| Compound | Space group | Theory | Remark | Enthalpy of mixing ΔH_mix from the I4/mmm end members Cu5Hg2Al and Cu5Hg2Ga [meV per atom] |
|---|---|---|---|---|
| GaAlHg4Cu10 | #65 | HSE06 | doubtful: the cell and its end members may not have kept one structure | 0.305 |